[HSE06 hybrid DFT] hexagonal BN, nearest-neighbor C_{B}–V_{N} pair, at the measured lattice, charge -1, spin 1/2, about C1 symmetry, nucleus: B with 2 N at 1.41 to 1.45 Å and 1 C at 1.55 Å, 1.55 Å from the atom with the most spin (remark: this charge is never the stable one): nuclear quadrupole coupling constant of ¹¹B = 4.00 MHz, asymmetry parameter η = 0.20, ∫(ρ↑ − ρ↓) dV over the atom's Voronoi cell = 0.070 electrons, Ns↑ − Ns↓ in the atom's PAW sphere = -0.002 electrons, spin-up minus spin-down p occupation in the atom's PAW sphere = 0.023 electrons
[HSE06 hybrid DFT] rock-salt MgO, nearest-neighbor B_{Mg}–V_{Mg} pair, charge 0, spin 1/2, about Cs symmetry, nucleus: B with 3 O at 1.39 to 1.45 Å and 2 Mg at 2.40 Å, part of the defect, 3.34 Å from the atom with the most spin (remark: HSE06, which gave the structure, may spread the hole too far): nuclear quadrupole coupling constant of ¹¹B = 3.46 MHz, asymmetry parameter η = 0.32, ∫(ρ↑ − ρ↓) dV over the atom's Voronoi cell = -0.001 electrons